CaIr2Sb2 (space group P4/nmm) | r2SCAN meta-GGA | modulus of elasticity in shear: 31.5 GPa | Young's modulus E: 87.2 GPa | Poisson's ratio (μ): 0.39 | crystal density: 10.4 g/cm³ | bulk modulus of elasticity: 126 GPa | universal anisotropic index: 0.10
RhMn$_4$Zr$_5$ (space group #123) | r2SCAN meta-GGA | modulus of elasticity in shear: 32.9 GPa | Young's modulus E: 88.2 GPa | Poisson's ratio (μ): 0.34 | crystal density: 6.93 g/cm³ | bulk modulus of elasticity: 90.6 GPa | universal anisotropic index: 0.91
AlCuPd$_4$ (space group #12) | r2SCAN meta-GGA | modulus of elasticity in shear: 59.9 GPa | Young's modulus E: 161 GPa | Poisson's ratio (μ): 0.35 | crystal density: 10.2 g/cm³ | bulk modulus of elasticity: 174 GPa | universal anisotropic index: 1.4
Ga$_3$La$_2$ (space group #63) | r2SCAN meta-GGA | modulus of elasticity in shear: 38.6 GPa | Young's modulus E: 95.2 GPa | Poisson's ratio (μ): 0.23 | crystal density: 6.31 g/cm³ | bulk modulus of elasticity: 58.8 GPa | universal anisotropic index: 0.42
SnSiO3 (space group P2/c) | r2SCAN meta-GGA | modulus of elasticity in shear: 33.6 GPa | Young's modulus E: 80.6 GPa | Poisson's ratio (μ): 0.20 | crystal density: 4.35 g/cm³ | bulk modulus of elasticity: 43.0 GPa | universal anisotropic index: 0.42
InSc$_2$N (space group #63) | r2SCAN meta-GGA | modulus of elasticity in shear: 75.0 GPa | Young's modulus E: 182 GPa | Poisson's ratio (μ): 0.22 | crystal density: 5.39 g/cm³ | bulk modulus of elasticity: 105 GPa | universal anisotropic index: 0.35
ZnFe$_4$Nb (space group #216) | r2SCAN meta-GGA | modulus of elasticity in shear: 90.9 GPa | Young's modulus E: 229 GPa | Poisson's ratio (μ): 0.26 | crystal density: 8.20 g/cm³ | bulk modulus of elasticity: 161 GPa | universal anisotropic index: 0.19
Co$_2$YbGe$_2$ (space group #139) | r2SCAN meta-GGA | modulus of elasticity in shear: 75.0 GPa | Young's modulus E: 180 GPa | Poisson's ratio (μ): 0.20 | crystal density: 9.32 g/cm³ | bulk modulus of elasticity: 99.8 GPa | universal anisotropic index: 0.09
TaTi$_2$B$_4$ (space group #71) | r2SCAN meta-GGA | modulus of elasticity in shear: 232 GPa | Young's modulus E: 535 GPa | Poisson's ratio (μ): 0.15 | crystal density: 7.69 g/cm³ | bulk modulus of elasticity: 257 GPa | universal anisotropic index: 0.11
Ba3SeS2 (space group P-3m1) | r2SCAN+rVV10 | modulus of elasticity in shear: 25.5 GPa | Young's modulus E: 64.2 GPa | Poisson's ratio (μ): 0.26 | crystal density: 4.55 g/cm³ | bulk modulus of elasticity: 44.5 GPa | universal anisotropic index: 1.0
Mg5Ga4Sn (space group P4/mmm) | r2SCAN meta-GGA | modulus of elasticity in shear: 18.4 GPa | Young's modulus E: 49.5 GPa | Poisson's ratio (μ): 0.34 | crystal density: 4.41 g/cm³ | bulk modulus of elasticity: 52.7 GPa | universal anisotropic index: 0.18
SrPt3Ge (space group P4/nmm) | r2SCAN meta-GGA | modulus of elasticity in shear: 55.3 GPa | Young's modulus E: 146 GPa | Poisson's ratio (μ): 0.32 | crystal density: 12.8 g/cm³ | bulk modulus of elasticity: 130 GPa | universal anisotropic index: 0.32
Sc3Ni2CuZn3 (space group P-62m) | r2SCAN meta-GGA | modulus of elasticity in shear: 31.3 GPa | Young's modulus E: 85.5 GPa | Poisson's ratio (μ): 0.37 | crystal density: 6.09 g/cm³ | bulk modulus of elasticity: 107 GPa | universal anisotropic index: 2.0
rutile MnF2 (space group P42/mnm) | r2SCAN+U | modulus of elasticity in shear: 29.5 GPa | Young's modulus E: 80.2 GPa | Poisson's ratio (μ): 0.36 | crystal density: 3.89 g/cm³ | bulk modulus of elasticity: 92.6 GPa | universal anisotropic index: 2.6 [experiment: shear modulus = 31.65 GPa (rutile, 300 K, Hill average of single-crystal constants, pulse ultrasonic), Poisson's ratio = 0.343 (rutile, 298 K, Hill average from single-crystal elastic constants, resonance), density = 4 g/cm³, bulk modulus = 86 GPa]
Ta2VMo6 (space group C2/m) | r2SCAN meta-GGA | modulus of elasticity in shear: 102 GPa | Young's modulus E: 269 GPa | Poisson's ratio (μ): 0.32 | crystal density: 11.5 g/cm³ | bulk modulus of elasticity: 250 GPa | universal anisotropic index: 0.35
ScTi2N2 (space group Immm) | r2SCAN meta-GGA | modulus of elasticity in shear: 133 GPa | Young's modulus E: 321 GPa | Poisson's ratio (μ): 0.21 | crystal density: 4.54 g/cm³ | bulk modulus of elasticity: 177 GPa | universal anisotropic index: 0.21